Calculated properties

Crystal; Symmetry; Theory; Remark; Mixing energy relative to Tl₃NbSe₄ and Tl₃TaSe₄ in the I4̄3m structure [meV per atom]
NbSe₈TaTl₆; P4̄3m, cubic; r2SCAN+rVV10; doubtful: it includes the strain energy of another functional's geometry; 0.133